Calculated properties

## trigonal HfZr2N3 [#164], (10-10) surface, 11.1 Å film
optB86b-vdW results
remark: doubtful: it includes the strain energy of another functional's geometry
surface energy per unit area: 2.90 J m-2

## 4H hexagonal metallic silver, (10-10) surface, 9.9 Å film
PBEsol results
surface energy per unit area: 1.04 J m-2
experiment: Ag (Fm-3m): mean surface energy = 1.14 J/m²